According to r²SCAN+U+V, FeF₃ (space group P6₃22, no. 182) (element: Fe) has a mean Hubbard parameter U from r2SCAN linear-response calculations of 4.69 eV and a metal–ligand ⟨V⟩ (LR, r2SCAN) of 0.99 eV. According to r²SCAN+rVV10, Zn3SnO5 (space group P63/mmc) has a mean atomic volume of 13.0 A^3/atom. According to r²SCAN+U, La₂CuAlO₆ (space group R32, no. 155) has a mean atomic volume of 11.2 A^3/atom. At the DFT (r2SCAN) level, MoFe3Au3ZnSn (space group P4/nmm) shows a mean atomic volume of 16.0 A^3/atom. At the r²SCAN+rVV10 level, Cu2NiWS6 (space group P21) shows a formation energy from the elements of -0.38 eV atom⁻¹. According to r²SCAN+rVV10, In₂SnO₄ (space group Pbca, no. 61) has a mean atomic volume of 14.7 A^3/atom. At the the learned potential PET-MAD, at its own relaxed structure and not DFT's level, Sc₄B₃Bi (space group P6₃/mmc, no. 194) shows a mean atomic volume of the MLFF-optimized structure of 17.62 A^3/atom, a MLIP formation energy (MLIP-relaxed structures) of -0.164 eV atom⁻¹ and a formation energy with respect to competing phases, with relaxations and energies from the same ML interatomic potential of 611 meV/atom. According to G₀W₀@HSE06, FeV(BO₃)₂ (space group P312, no. 149) has a G0W0/HSE06 lowest spin-allowed direct bandgap of 3.38 eV, a splitting between majority- and minority-spin conduction band edges in HSE06-based G0W0 of 1.65 eV, a G0W0 quasiparticle band gap with an HSE06 starting point of 3.32 eV and a VBM spin splitting (G0W0, HSE06 starting point) of 1.44 eV. At the DFT (r2SCAN) level, Y₇Ge (space group Pnma, no. 62) shows a net magnetic moment μ of 0.45 μ_B/atom. According to DFT (r2SCAN), Rb₂RuO₄ (space group P2₁/c, no. 14) has a formation energy from the elements of -1.48 eV atom⁻¹. At the DFT (r2SCAN) level, Al6B (space group R-3) shows a formation energy from the elements of 0.17 eV atom⁻¹. At the DFT (r2SCAN) level, BaB₃C₂N (space group C2/c, no. 15) shows a net magnetic moment μ of 0.00 μ_B/atom. According to r²SCAN+rVV10, the (100) facet of In₂BiSb (space group P2/m, no. 10) has a surface energy of 0.40 J/m2. At the DFT (r2SCAN) level, Lu3Fe2Si3 (space group Cmcm) shows a density of 8.59 g cm⁻³, an energy above the lowest-energy combination of other phases of 7 meV/atom, a cohesive energy per atom of 5.19 eV atom⁻¹ and a Fermi-level density of states of 0.33 per eV per atom. At the DFT (r2SCAN) level, InAlSn (space group P3, no. 143) shows a density of 5.40 g cm⁻³. According to DFT (r2SCAN), KNiO2 (space group C2/m) has a K0 of 112 GPa. According to r²SCAN+rVV10, CuWF₈ (space group P1̄, no. 2) has a mean atomic volume of 13.2 A^3/atom. At the DFT (r2SCAN) level, cubic K₂SiH₆ (space group Fm3̄m, no. 225) shows a G-modulus of 13 GPa and an E of 32 GPa. At the DFT (r2SCAN) level, VSi₃C₃H₂S₂ (space group P3m1, no. 156) shows a density of 2.83 g cm⁻³, a cohesive energy per atom of 5.17 eV atom⁻¹ and a Fermi-level density of states of 0.104 per eV per atom. At the optB86b-vdW level, Bi (space group P3̄m1, no. 164) (nonmagnetic calculation) shows a density of 9.35 g cm⁻³ and a Fermi-level density of states of 0.284 per eV per atom. Experiment gives Bi (phase not stated) a density of 9.8 g/cm³ (solid phase). At the DFT (r2SCAN) level, MnAlSi (space group P4/nmm, no. 129) (nonmagnetic calculation) shows a formation energy from the elements of -0.32 eV atom⁻¹. At the DFT (r2SCAN) level, MoNiIrSi2 (space group Pmc21) shows a formation energy from the elements of -0.41 eV atom⁻¹. At the DFT (r2SCAN) level, the (001) facet of NaTcO(AsO₄) (space group Pnma, no. 62) shows a surface energy of 0.59 J/m2. According to DFT (r2SCAN), Ru3O4 (space group P2/m) has a density of 7.95 g cm⁻³, an energy above the lowest-energy combination of other phases of 71 meV/atom, a cohesive energy per atom of 5.27 eV atom⁻¹ and a Fermi-level density of states of 0.47 per eV per atom.